First-principles data

According to DFT (r2SCAN), VS in Cm, #8 has an average V-site bond length (5 nearest neighbors) of 2.354 Å.